rev-vdW-DF2 gives BNB adsorbed on Mo(110) a shortest B–Mo bond length between adsorbate and surface of 2.12 Å, a shortest N–Mo bond length between adsorbate and surface of 2.31 Å and an intramolecular B–N bond length of the adsorbed species of 1.38 Å.